Simulation summary

AlN (aluminium nitride), yttrium at the aluminum position paired with scandium at the aluminum position, charge -1, spin 1/2, about C1 symmetry, nucleus: N with 4 Al at 1.87 to 1.93 Å, 3.62 Å from the atom with the most spin; PBEsol on HSE06 geometries; isotropic ¹⁴N hfcc 18.3 MHz; nitrogen-14 anisotropic hyperfine parameter (A∥ − a)/2 0.66 MHz; N↑ − N↓ in the atom's Voronoi cell 0.032 electrons
beta-Si3N4 in P63/m, Hf on Si's site next to interstitial O, charge -1, spin 1/2, about C1 symmetry, nucleus: N with 2 Si at 1.68 to 1.69 Å and 1 Hf at 2.02 Å, 2.63 Å from the atom with the most spin; DD-PBE0 on HSE06 geometries (remark: this charge is never the stable one); isotropic ¹⁴N hfcc 0.84 MHz; nitrogen-14 anisotropic hyperfine parameter (A∥ − a)/2 0.64 MHz; ¹⁴N nuclear quadrupole coupling constant 1.78 MHz; N↑ − N↓ in the atom's Voronoi cell 0.007 electrons
GaN (gallium mononitride), sulfur at the nitrogen position paired with calcium at the gallium position, charge +1, spin 1/2, about Cs symmetry, nucleus: N with 3 Ga at 1.95 to 2.02 Å and 1 Ca at 2.22 Å, with the most spin; PBEsol on HSE06 geometries; isotropic ¹⁴N hfcc 14.2 MHz; nitrogen-14 anisotropic hyperfine parameter (A∥ − a)/2 19.9 MHz; ¹⁴N nuclear quadrupole coupling constant 0.57 MHz; N↑ − N↓ in the atom's Voronoi cell 0.427 electrons
BN in F-43m, S on N's site next to a vacancy of N, charge +1, spin 1/2, about Cs symmetry, nucleus: N with 4 B at 1.54 to 1.56 Å, 3.15 Å from the atom with the most spin, mean of 2 alike; PBEsol on HSE06 geometries (remark: a lower, rearranged state exists); isotropic ¹⁴N hfcc 9.98 MHz; nitrogen-14 anisotropic hyperfine parameter (A∥ − a)/2 1.24 MHz; ¹⁴N nuclear quadrupole coupling constant -0.22 MHz; N↑ − N↓ in the atom's Voronoi cell 0.021 electrons
sinoite (disilicon dinitride oxide), antisite oxygen on the nitrogen sublattice paired with aluminum at the silicon position, charge +1, spin 1/2, about C1 symmetry, nucleus: N with 2 Si at 1.76 to 1.78 Å and 1 Al at 1.90 Å, with the most spin; DD-PBE0 on HSE06 geometries; isotropic ¹⁴N hfcc 26.8 MHz; nitrogen-14 anisotropic hyperfine parameter (A∥ − a)/2 38.0 MHz; ¹⁴N nuclear quadrupole coupling constant 4.74 MHz; N↑ − N↓ in the atom's Voronoi cell 0.807 electrons
monoclinic HfO2 in P21/c, In on Hf's site next to N on O's site, charge +1, spin 1/2, on the O site with 3 Hf at a mean 2.08 Å, about C1 symmetry, nucleus: N with 1 O at 1.39 Å and 2 Hf at 2.14 to 2.25 Å, part of the defect and with the most spin; HSE; isotropic ¹⁴N hfcc 33.2 MHz; nitrogen-14 anisotropic hyperfine parameter (A∥ − a)/2 40.5 MHz; ¹⁴N nuclear quadrupole coupling constant -7.14 MHz; quadrupolar asymmetry parameter η_Q 0.52; N↑ − N↓ in the atom's Voronoi cell 0.785 electrons; net s-electron spin within the atom's projector augmented-wave sphere 0.022 electrons
m-zirconium(IV) oxide, nitrogen at the oxygen position paired with hafnium at the zirconium position, charge +2, spin 1/2, on the O site with 3 Zr at a mean 2.09 Å, about C1 symmetry, nucleus: N with 1 O at 1.38 Å, 1 Zr at 2.16 Å and 1 Hf at 2.24 Å, part of the defect and with the most spin; HSE; isotropic ¹⁴N hfcc 32.8 MHz; nitrogen-14 anisotropic hyperfine parameter (A∥ − a)/2 39.8 MHz; ¹⁴N nuclear quadrupole coupling constant -6.81 MHz; quadrupolar asymmetry parameter η_Q 0.52; N↑ − N↓ in the atom's Voronoi cell 0.775 electrons; net s-electron spin within the atom's projector augmented-wave sphere 0.021 electrons